Within PW91, a 2D sheet of WSeTe is found to have a theoretical min. direct gap of 1.347 eV.